Calculated properties

Crystal & Case & Method & Mean Born effective charge of Gd [e] & Mean Born effective charge of Zr [e] & Mean Born effective charge of O [e] \\
\hline
tetragonal P42/nmc ZrO$_{2}$ with Gd substituting 12.5% of the cation sites and charge-compensating vacancies on 3.12% of the O sites & clamped to the polar phase's (001) plane at -2% biaxial strain, in its own lowest orientation, one quasi-random Zr28Gd4O62 cell & r²SCAN+rVV10 & 4.07 & 5.40 & -2.70 \\